NbNi2Si2 (niobium nickel silicide) in I4/mmm, neutral Nb antisite on the Ni site (Nb_{Ni}), 25-atom supercell / DFT (r2SCAN) / mean radial displacement of the defect's first coordination shell (positive outward): 0.197 Å / maximum atomic displacement in the host lattice: 0.197 Å
BaSn2O3 (barium tin oxide) in Pca2_1, neutral Sn monovacancy (V_{Sn}) (site 2 of 2), 24-atom supercell / DFT-PBEsol / mean radial displacement of the defect's first coordination shell (positive outward): 0.310 Å / maximum atomic displacement in the host lattice: 0.844 Å
AgGa2IS3 in P1, neutral Ag monovacancy (V_{Ag}), 35-atom supercell / DFT-PBEsol / mean radial displacement of the defect's first coordination shell (positive outward): -0.183 Å / maximum atomic displacement in the host lattice: 0.310 Å
Al2Ga4NP5 in P3m1, neutral Ga monovacancy (V_{Ga}) (site 1 of 4), 36-atom supercell / DFT-PBEsol / mean radial displacement of the defect's first coordination shell (positive outward): -0.311 Å / maximum atomic displacement in the host lattice: 0.313 Å
C2Hf3N4Zr3 in P3m1, neutral Zr monovacancy (V_{Zr}) (site 1 of 3), 36-atom supercell / DFT (r2SCAN) / mean radial displacement of the defect's first coordination shell (positive outward): 0.109 Å / maximum atomic displacement in the host lattice: 0.131 Å
Cs2MgCdP2 (cesium magnesium cadmium phosphide) in P-4m2, neutral P monovacancy (V_{P}), 24-atom supercell / DFT (r2SCAN) / mean radial displacement of the defect's first coordination shell (positive outward): -0.081 Å / maximum atomic displacement in the host lattice: 0.293 Å
YRhF6 (yttrium rhodium fluoride) in R-3, neutral Rh monovacancy (V_{Rh}), 32-atom supercell / DFT (r2SCAN) / mean radial displacement of the defect's first coordination shell (positive outward): 0.519 Å / maximum atomic displacement in the host lattice: 0.977 Å
Sr-Zn-Ga compound SrZn3Ga9 in P-1, neutral Ga monovacancy (V_{Ga}) (12-fold site), 26-atom supercell / DFT (r2SCAN) (remark: doubtful: a label or description may not fit the structure that was computed) / mean radial displacement of the defect's first coordination shell (positive outward): -0.286 Å / maximum atomic displacement in the host lattice: 2.718 Å
Ba2In7Al in P-4m2, neutral In-on-Al antisite, 40-atom cell / DFT (r2SCAN) / mean radial displacement of the defect's first coordination shell (positive outward): 0.092 Å / maximum atomic displacement in the host lattice: 0.096 Å
Pt-Cu-Ga compound Pt2CuGa in I4/mmm, neutral Ga antisite on the Cu site (Ga_{Cu}), 32-atom supercell / DFT (r2SCAN) / mean radial displacement of the defect's first coordination shell (positive outward): 0.009 Å / maximum atomic displacement in the host lattice: 0.101 Å
Mg-Sc-Au compound MgScAu2 in Fm-3m, neutral Mg monovacancy (V_{Mg}), 64-atom supercell / DFT (r2SCAN) / mean radial displacement of the defect's first coordination shell (positive outward): 0.008 Å / maximum atomic displacement in the host lattice: 0.046 Å
Co-Ni-Cu compound Co5Ni3Cu2 in Pm, neutral Cu monovacancy (V_{Cu}) (next to 6 Co, 2 Cu and 4 Ni), 40-atom supercell / DFT (r2SCAN) / mean radial displacement of the defect's first coordination shell (positive outward): -0.042 Å / maximum atomic displacement in the host lattice: 0.093 Å
IrCo14Ni in P4/mmm, neutral Co vacancy (site 5 of 5), 32-atom cell / DFT-PBEsol / mean radial displacement of the defect's first coordination shell (positive outward): -0.019 Å / maximum atomic displacement in the host lattice: 0.056 Å
Zr-Ti-Al compound ZrTi2Al5 in C2/m, neutral Zr monovacancy (V_{Zr}), 32-atom supercell / DFT (r2SCAN) / mean radial displacement of the defect's first coordination shell (positive outward): -0.060 Å / maximum atomic displacement in the host lattice: 0.117 Å
Hf2Ti3VN6 in Pm, neutral V-on-Ti antisite (site 1 of 3), 24-atom cell / DFT (r2SCAN) / mean radial displacement of the defect's first coordination shell (positive outward): 0.008 Å / maximum atomic displacement in the host lattice: 0.044 Å
ordered Sn0.25Si0.75 in P-4m2, neutral Si monovacancy (V_{Si}) (site 1 of 5), 24-atom supercell / DFT (r2SCAN) / mean radial displacement of the defect's first coordination shell (positive outward): -0.240 Å / maximum atomic displacement in the host lattice: 0.329 Å